DFT results

Q: What does optB86b-vdW give for Al2CS (R3m, No. 160) ([11-20] axis strained uniaxially by +2%)?
A: The computed lowest direct bandgap is 1.750 eV.

Q: What does HSE06@PBE give for Cs2F6Si (Fm-3m, No. 225) (at 5 gigapascals)?
A: The computed lowest direct bandgap is 10.36 eV.